LuScSi (I4/mmm), -2% biaxial strain in the (001) plane | r2SCAN | density of states N(E) averaged over approximately EF ± 0.2 eV: 1.022 states/eV per atom | elastic strain energy: 10.45 meV per atom | average in-plane stress (σxx + σyy)/2 (tensile > 0): -3.610 GPa
Hf2Te3OCl4 (Cm) | r2SCAN+D3(BJ) | direction-averaged hole mass mh (harmonic mean): 1.771 m0
Mn4AuC2As (P-6m2) | PET-OMat-S (machine-learned potential) | c44: 54.00 GPa | ν_VRH: 0.356 | polycrystalline P-wave velocity: 5.251 km/s | polycrystalline transverse sound velocity: 2.484 km/s | Debye temperature ΘD from the average sound velocity: 366.1 K
bcc Ar (Im-3m) | HSE06+D3 | computed E_gap: 10.19 eV; vs expt.: Ar (solid): band gap = 14.2 eV (between occupied and unoccupied single-particle bands)